Computed values

Ga2SiTe (space group I-42d) | DFT-PBEsol | Θ_D (elastic) 288.5 K
Ta2CrB6 (space group P6/mmm), neutral Cr vacancy, 36-atom cell | DFT (LDA) (remark: doubtful) | total magnetic moment per cell 0.190 Bohr magnetons | maximum local spin moment 0.067 Bohr magnetons
ordered Ba0.5Sr0.5SO4 (space group #164), Cl-on-O substitution (1-fold site), sublattice concentration 1/24 | DFT-r2SCAN | substitution energy E_sub 2.7 eV
Cd3SSeTe (space group #9), (010) facet, 3.8 Å slab | DFT-PBEsol | conduction band minimum below the vacuum level 3.7 eV
AlOCl (space group #29) | HSE06+D3 | CBM effective mass 0.49 m₀
β-TeI | rVV10 | hole effective mass (harmonic mean over directions) 0.938 m₀
KBO2 (space group #167), neutral B monovacancy, 48 atoms per supercell, pure elements as reference | DFT-HSE06 | ΔE_f 9.1 eV
VBiO3 (space group #62), (100) facet, 5.6 Å slab | LDA+U | magnetization M 0.4 μB/atom
NbW3Se6Te2 (space group #156), Sb-on-Te substitution (site 1 of 2), sublattice concentration 1/8 | r²SCAN+rVV10 | density of states within about 0.4 eV of the Fermi energy 0.342 states/eV per atom
VMo2CrN4 (space group #156) | DFT-PBEsol | density of states within about 0.4 eV of the Fermi energy 0.430 states/eV per atom
IrCo4Al5 (space group #65) | OFR2 | density of states within about 0.2 eV of the Fermi energy 0.442 states/eV per atom
BaCuPS4 (space group #82), neutral P monovacancy, 28 atoms per supercell, pure elements as reference | DFT-r2SCAN | ΔE_f 1.9 eV
ordered Cd0.8Hg0.2Se0.4Te0.6 (space group #160), (010) facet, 6.7 Å slab | r²SCAN+D3(BJ) | IP 5.5 eV
ZrCr2Al4 (space group #139), neutral Cr-on-Al antisite, 28 atoms per supercell, pure elements as reference | DFT-HSE06 (remark: doubtful: it includes the strain energy of another functional's geometry) | ΔE_f 1.8 eV
In2AlP2Sb (space group #8), Ge-on-Sb substitution, sublattice concentration 1/5 | DFT-r2SCAN | a-axis length 7.295 Å | lattice parameter b 12.58 Å | unit-cell parameter c 4.194 Å | mean dopant–neighbour distance over the 4 closest atoms 2.548 Å | relative change in mean atomic volume -1.429 %
PbCdBr2I2 (space group C2/m), sheet, 2 layers | HSE06+D3(BJ) | conduction band minimum below the vacuum level 3.5 eV
ordered Rb0.2Na0.8I (space group #12), (010) facet, 4.6 Å slab | DFT-HSE06 | ⟨d_NN⟩ 3.056 Å | separation of the film's two opposite outermost atomic planes 3.596 Å | minimum interatomic distance 2.984 Å
ThPo2Br2 (space group #12), S-on-Br substitution, sublattice concentration 1/12 | DFT-r2SCAN | substitution energy E_sub 0.8 eV
YbBr2 (space group #58), (010) facet, 10.1 Å slab | SevenNet-l3i5 (machine-learned potential) (remark: doubtful) | surface energy per unit area 0.2 J m-2
CuNiCo6Al4 (space group #139) | DFT-r2SCAN (remark: doubtful: the cells may be in different spin or electronic states, so their differences needn't come from the stated change) | density of states within about 0.4 eV of the Fermi energy 0.676 states/eV per atom | spin polarisation near the Fermi level -51.98 % | maximum local spin moment 1.397 Bohr magnetons
Au, substitutional vanadium, sublattice concentration 1/27 | DFT-r2SCAN (remark: doubtful) | total magnetic moment per cell 4.026 Bohr magnetons
Cd5ZnTe6 (space group #157), (10-10) facet, 20.4 Å slab | DFT-HSE06 | IP 5.7 eV
Ti2Ru3Sb2 (space group #160), (11-20) facet, 10.9 Å slab | DFT-HSE06 | IP 4.2 eV
ordered Cd0.4Hg0.2Zn0.4Se (space group #160), (11-20) facet, 8.3 Å slab | Stillinger-Weber (force field) | surface energy per unit area 0.8 J m-2
Cu2ZnSnS4 (space group #112), neutral Sn monovacancy, 32 atoms per supercell, pure elements as reference | DFT-r2SCAN | ΔE_f 3.4 eV
SrCo2N2 (space group I4/mcm) | r²SCAN+rVV10 | volume per atom 15 Å³ per atom
TaWSe4 (space group #51) | rVV10 | lowest zone-center optical phonon frequency (negative if imaginary) 17.69 1/cm
Ag2La4HgSn (space group #47), As-on-Sn substitution, sublattice concentration 1/4 | DFT-PBEsol | density of states within about 0.4 eV of the Fermi energy 0.945 states/eV per atom
ThCdNAs (space group #166), neutral Cd-on-Th antisite, simulation box of 32 atoms | DFT-HSE06 (remark: doubtful) | calculated widest gap in the density of states around E_F 0.787 eV
Au2Ag3 (space group Fdd2), (010) surface, 10.5 Å film | DFT-HSE06 (remark: doubtful: it includes the strain energy of another functional's geometry) | surface energy per unit area 0.8 J m-2
MnFe3Ni2 (space group #99), (110) facet, 4.0 Å slab | DFT-HSE06 | density of states within about 0.2 eV of the Fermi energy 0.300 states/eV per atom | spin polarisation near the Fermi level -12.32 % | maximum local spin moment 4.080 Bohr magnetons
Ta2N (space group #162) | r²SCAN+SOC | density of states within about 0.4 eV of the Fermi energy 0.346 states/eV per atom